Simulation summary

| compound | system | theory | remark | NQCC C_Q for ¹⁷O [MHz] | electric-field-gradient (EFG) asymmetry η |
|---|---|---|---|---|---|
| InGaZnO4 quenched into the amorphous state at 270 K ps⁻¹ | O atom (bonded to 2 Ga and 1 Zn; 2.54 Å from the defect) at interstitial H (charge -1; as a hydroxyl; nearest metals Zn at 2.5 Å, In at 2.7 Å, Ga at 2.9 Å, In at 3.0 Å and In at 3.0 Å) | DFT (r2SCAN) | such values missed their lab check; a learned potential made the glass; it may ionize in a larger cell; metals trap two of the electrons, and in HSE06 such forms are almost never as stable as charge +1 | 5.30 | 0.34 |